Computed values

intermetallic TiWAl₆ (P4/mmm) was studied in r2SCAN, where its theoretical band gap equals 0.00 eV. A neutral copper-on-selenium antisite defect (Cu_Se) in chalcopyrite CuInSe₂ (32-atom supercell) was studied in PBEsol, where its theoretical gap between filled and empty levels equals 0.000 eV. ScInAlGaN4 (Pm) was studied in PBE, where its highest zone-centre vibration of the computed cell equals 665.2 cm⁻¹ and its energy of mixing from ScInGa2N4 and ScInAl2N4 in the Pm structure equals -1.150 meV/atom. The (100) surface of Ga4AlSb5 (Imm2) (8.7 Å film) was studied in revTPSS, where its electron affinity equals 3.95 eV. HfSnS₂Se₂ (Cm) was studied in PBEsol, where its density of states within about 0.2 eV of the Fermi level equals 0.193 states/eV per atom. Within PBE+D3(BJ), HfTaSn2S8 (P2/m) is found to have a density of states within about 0.4 eV of the Fermi level of 0.181 states/eV per atom. The (11-20) surface of In2AlSb2As (P3m1) (4.4 Å film) was studied in PBEsol, where its surface energy equals 0.43 J/m2. The (11-20) surface of InBP2 (R3m) (7.3 Å film) was studied in optB88-vdW, where its electron affinity equals 4.53 eV. ordered Ba₀.₅Sr₀.₅F₂ (P4/mmm) was studied in PBE+D3, where its highest zone-centre vibration of the computed cell equals 338.2 cm⁻¹. Within r2SCAN, the (001) facet of WMo₂Si₆ (tungsten molybdenum silicide) (C222) (film thickness 6.6 Å) is found to have a work function of 4.21 eV. ordered Sc₀.₁₂₅In₀.₁₂₅Ga₀.₅Al₀.₂₅N (I-4m2) was studied in PBE, where its volume equals 12.3 Å³/atom. A neutral vacant nitrogen site (Va_N) (site 15 of 16) in ordered Si₁.₂₅Ge₁.₇₅N₄ (P1) (28-atom supercell) was studied in PBE (remark: doubtful), where its net spin moment of the cell equals 0.332 μB and its largest spin moment on one atom equals 0.085 μB. The (100) facet of RhO₂ (rhodium oxide) (P4₂/mnm) (film thickness 11.2 Å) was studied in LDA (remark: doubtful: it includes the strain energy of another functional's geometry), where its surface energy equals 2.19 J/m2. The (110) facet of ordered Hf₀.₅Zr₀.₅N (P4/mmm) (film thickness 9.1 Å) was studied in PBE, where its mean distance to the nearest neighbour equals 2.217 Å, its distance between the film's outermost nuclei equals 7.014 Å and its shortest distance between two atoms equals 2.135 Å. Within r²SCAN0, Cs₂Mn₃S₄ (cesium manganese sulfide) (Ibam) (remark: not the ground state) is found to have a theoretical widest gap near the Fermi level of 3.476 eV, a theoretical gap between filled and empty levels of 3.476 eV and a largest spin moment on one atom of 4.515 μB. LiSn (P2/m) was studied in LDA (remark: doubtful: it includes the strain energy of another functional's geometry), where its formation energy equals -0.38 eV/atom. As measured, LiSn (ζ) has a formation enthalpy of -70.2 kJ/mol, or -0.364 eV/atom. Within PBEsol, Pb substituting for In in LuAu2In (Fm-3m) (1 in 8) is found to have a density of states within about 0.4 eV of the Fermi level of 0.348 states/eV per atom. Within LDA, zinc-blende InSb (remark: doubtful) is found to have a longitudinal speed of sound in a polycrystal of 3.337 km/s, a transverse speed of sound in a polycrystal of 1.540 km/s and an elastic Debye temperature of 159.8 K. As measured, it has a longitudinal speed of sound of 3.66 km/s (298 K), a transverse speed of sound of 1.91 km/s (293 K) and a Debye temperature of 203 K (referred to 0 K). Within PBE, the (11-20) surface of AgAl (P-6m2) (8.9 Å film) is found to have a surface energy of 0.86 J/m2. fcc Sn was studied in BLYP, where its density of states within about 0.2 eV of the Fermi level equals 0.542 states/eV per atom and its mean Fermi velocity equals 14.23 10⁵ m/s. The (001) facet of rutile SnO₂ (film thickness 4.8 Å) was studied in PBEsol, where its electron affinity equals 5.72 eV. When SnO2 (P42/mnm) is measured, the electron affinity is 4.3 eV. Within r2SCAN, ordered Hg₀.₅Cd₀.₅Te (P-4m2) is found to have a theoretical band gap of 0.27 eV. An iodine substitutional on sulfur (I_S) (site 4 of 5) in TaSn₂S₅Se (P3m1) (1 out of 20) was studied in PBE (remark: doubtful: it includes the strain energy of another functional's geometry), where its substitution energy equals 0.13 eV. A neutral vacant tellurium site (Va_Te) (site 3 of 4) in ordered Sn₀.₂₅Ge₀.₇₅Te (Cm) (32-atom supercell) was studied in LDA, where its theoretical gap between filled and empty levels equals 0.000 eV. Within rSCAN, the (110) facet of rock-salt PbS (film thickness 6.4 Å) (remark: doubtful: it includes the strain energy of another functional's geometry) is found to have a surface energy of 0.68 J/m2. Within PBEsol, ordered Sc₀.₅In₀.₅N (C2/m) is found to have a lattice constant a of 10.69 Å, a lattice constant b of 3.231 Å, a lattice constant c of 9.113 Å, a density of 6.590 g/cm³, a mean distance to the nearest neighbour of 2.239 Å and a β of the conventional cell of 115.5 °. Within PBE, the (010) facet of ordered Ga₀.₈Al₀.₂As (Cm) (film thickness 6.1 Å) is found to have a theoretical band gap of 0.36 eV. In experiments on Ga0.8Al0.2As (alloy, F-43m), the band gap is 1.76 eV (film, low temperature, -400 mV bias, photocurrent onset). Within EAM (force field), the (0001) facet of intermetallic AuAg₃ (P6₃/mmc) (film thickness 9.6 Å) is found to have a surface energy of 0.94 J/m2. Within r2SCAN, TiHfCN (R3m) is found to have a density of states within about 0.2 eV of the Fermi level of 0.294 states/eV per atom and a mean Fermi velocity of 6.701 10⁵ m/s. Within PBE, the (100) facet of PbSiGe₂ (Pmn2₁) (film thickness 6.3 Å) is found to have a surface energy of 0.54 J/m2. Ag8O3F (P-3m1) was studied in BLYP, where its formation energy equals -0.33 eV/atom. A free-standing 2D crystal of MoO₃-II (3L) was studied in r²SCAN+rVV10, where its electron affinity equals 6.86 eV. In experiments on MoO3 (Pnma), the electron affinity is 6.4 eV.